{"compound": "TiFe4Zn", "space_group": "#216", "system": "Ag_Zn, on 1 of 4 sublattice sites", "method": "PBEsol", "remark": "doubtful", "density of states within about 0.4 eV of the Fermi energy [states/eV per atom]": 0.826, "spin polarisation of the electronic states near the Fermi level [%]": -1.04, "net spin magnetic moment per cell [μ_B]": 22.68, "maximum atom-resolved spin moment [μ_B]": 1.654}
{"compound": "CrNbCN", "space_group": "P4/mmm", "system": "P substituting for N, 1 in 8", "method": "BEEF-vdW", "density of states within about 0.4 eV of the Fermi energy [states/eV per atom]": 0.410, "net spin magnetic moment per cell [μ_B]": 0.000, "maximum atom-resolved spin moment [μ_B]": 2.537}
{"compound": "YAlSi2", "space_group": "#164", "system": "neutral V_Si (3-fold site), cell size N_atoms = 32", "method": "MS-B86bl", "remark": "doubtful", "density of states within about 0.4 eV of the Fermi energy [states/eV per atom]": 0.237}
{"compound": "Na2Tl3Br5", "space_group": "C2/m", "system": "(100) surface, 12.7 Å film", "method": "PBEsol", "calculated energy gap [eV]": 2.56}
{"compound": "HfZrNb2N4", "space_group": "#187", "system": "B_N (next to 3 Nb and 3 Zr), on 1 of 16 sublattice sites", "method": "r2SCAN", "density of states within about 0.4 eV of the Fermi energy [states/eV per atom]": 0.365}
{"compound": "NbRu2Al", "space_group": "#225", "system": "Mn_Nb, on 1 of 8 sublattice sites", "method": "PBEsol+DMFT", "long-time d-shell moment in the paramagnet (maximum over sites) [μ_B]": 2.971, "largest instantaneous d-shell moment m_inst [μ_B]": 3.276}
{"compound": "ScBiSe3", "space_group": "#160", "method": "HSE06+D3(BJ)", "enthalpy of formation [eV per atom]": -1.18}
{"compound": "AgP3O8", "space_group": "C2/m", "system": "Pt substituting for Ag, 1 in 4", "method": "r2SCAN+D3(BJ)", "remark": "doubtful: it relaxed to a cell whose proportions differ from the given one's by over 8%", "net spin magnetic moment per cell [μ_B]": 1, "maximum atom-resolved spin moment [μ_B]": 0.637}
{"compound": "LaIrRhSb2", "space_group": "#129", "system": "neutral V_Sb (5-fold site), cell size N_atoms = 30", "method": "SG4", "density of states within about 0.4 eV of the Fermi energy [states/eV per atom]": 0.659}
{"compound": "MgPt5Pd2", "space_group": "#12", "method": "HSE06", "density of states within about 0.4 eV of the Fermi energy [states/eV per atom]": 0.673}
{"compound": "YZr5Ti6Ir6", "space_group": "#8", "system": "middle one of the dopant pairs", "method": "SevenNet-l3i5 (machine-learned potential)", "remark": "doubtful: the cell, or its vacuum, may be too small for this result", "pair association energy (negative favors association) [eV]": 0.013}
{"compound": "TaRh2", "space_group": "Pnma", "method": "r2SCAN+SOC", "remark": "doubtful: it includes the strain energy of another functional's geometry", "enthalpy of formation [eV per atom]": -0.62}